Computed values

Task: estimate the diffusion Monte Carlo on cohesion (with LDA's fixed nodes, against r²SCAN) result for orthorhombic SiSeBr₂ (space group Pna2₁, #33).
Answer: change in cohesive energy on going from DFT to diffusion QMC 0.08 eV atom⁻¹

Task: estimate the diffusion Monte Carlo on cohesion (with LDA's fixed nodes, against r²SCAN+rVV10) result for Mg4Te3S (space group Pmm2).
Answer: change in cohesive energy on going from DFT to diffusion QMC -0.12 eV atom⁻¹